Computed values

When CdZnS2 [Pna21] is calculated with r2SCAN+rVV10, the formation energy per atom is -0.9 eV per atom. When LaTaO4 [Cmc21] is calculated with r2SCANh, the computed band gap is 4.8 eV. When cesium hexafluoroosmate(V) (CsOsF6) [R-3] is calculated with r2SCAN meta-GGA, the net magnetization is 0.0 μ_B/atom. We ran r2SCAN meta-GGA on beta-lead(II) fluoride and found that its relative Pb(s) contribution to the VB-edge states is 36 %. We ran r2SCAN meta-GGA on Li2ZnPb [Fm-3m] and found that its ρ_calc is 6.70 g/cm3, its decomposition energy ΔEd (compound minus competing phases) is 75 meV atom⁻¹, its cohesive energy per atom is 2.08 eV per atom and its DOS(EF) is 0.29 per eV per atom. When BCa3O3Sb [P63/mmc] is calculated with r2SCAN meta-GGA, the formation energy per atom is -2.6 eV per atom. When F3LiPb [Pm-3m] is calculated with r2SCAN meta-GGA, the formation energy per atom is -2.8 eV per atom. We ran r2SCAN meta-GGA on LuNaTe2 [P63/mmc] and found that its ρ_calc is 5.99 g/cm3 and its cohesive energy per atom is 3.95 eV per atom. We ran r2SCAN+rVV10 on Ba3Li4Sb4 [Immm] and found that its V/N is 29 A^3/atom. We ran DFT-LDA on BaCu2Sn2 [C2/m] (compare: mixture) and found that its V0 (LDA) is 22.39 A^3/atom and its LDA-calculated formation enthalpy ΔHf at 0 K is -0.387 eV per atom. We ran DFT (PBE) on B6ScY2 [P6/mmm] and found that its incompressibility is 170 GPa. When CdGeSe4Tl2 [I-42m] is calculated with HSEsol, the net magnetization is 0.0 μ_B/atom. We ran r2SCANh on La3N2Te3Y [Cm] and found that its net magnetization is 0.0 μ_B/atom. When AsAuCsIr [P4/nmm] is calculated with r2SCAN meta-GGA, the formation energy per atom is -0.4 eV per atom. Measurements on Sr(OH)2 (Pnma) find a formation enthalpy of -1.989 eV/atom (298 K). We ran DFT (PBE) on Sr(OH)2 [Pnma] and found that its formation energy per atom is -1.8 eV per atom. When AcB2Cl [Immm] is calculated with r2SCAN+rVV10, the ρ_calc is 6.52 g/cm3, the cohesive energy per atom is 5.70 eV per atom and the DOS(EF) is 0.081 per eV per atom. We ran r2SCAN meta-GGA on H4Na2Pd [I4/mmm] and found that its incompressibility is 24 GPa. When BaBr4Pb [P21/m] is calculated with r2SCAN+rVV10, the V/N is 32 A^3/atom. We ran DFT (PBE) on Lu2Hf2S3 [P-3m1] (no spin) and found that its formation energy per atom is -1.4 eV per atom. We ran r2SCAN meta-GGA on ErGa4Mo2 [I4/mmm] and found that its ρ_calc is 9.12 g/cm3, its decomposition energy ΔEd (compound minus competing phases) is 11 meV atom⁻¹ and its DOS(EF) is 0.46 per eV per atom. When As4MgMn5 [P-4m2] is calculated with r2SCAN meta-GGA, the formation energy per atom is -0.5 eV per atom. When Fe2KRbSe4 [C2] is calculated with r2SCAN meta-GGA, the V/N is 29 A^3/atom. When Co9Fe6Ni2Y2 [R-3m] is calculated with r2SCAN meta-GGA, the formation energy per atom is -0.1 eV per atom. We ran r2SCAN+U on V2F5 [C2] (remark: the magnetic order is undecided) and found that its largest local moment is 1.96 μB, its net magnetization is 0.69 T, its absolute value of the spin polarization at EF is 100 % and its energy gain of the FM state over the most stable alternative spin configuration is 3 meV per magnetic atom. When AlScZn [P-62m] is calculated with r2SCAN meta-GGA, the net magnetization is 0.0 μ_B/atom. We ran vdW-DF-cx on LuHBr2 [R3m] and found that its formation energy per atom is -1.5 eV per atom. When MnO5W [P-1] is calculated with r2SCAN+rVV10, the net magnetization is 0.0 μ_B/atom. We ran HSE06 hybrid DFT on CaF3Li [Pnma] and found that its computed band gap is 10.4 eV. When MgMnAlH6 [P4/nmm] is calculated with r2SCAN meta-GGA, the V/N is 7 A^3/atom. When CuLaMgTe3 [Cmcm] is calculated with r2SCAN+rVV10, the formation energy per atom is -1.1 eV per atom. We ran an optimally tuned hybrid with spin-orbit coupling on Mo2Se6W [P-62m] and found that its computed band gap is 1.6 eV. When manganic sulfate (Mn2(SO4)3) [P212121] is calculated with r2SCAN+U, the V/N is 13 A^3/atom.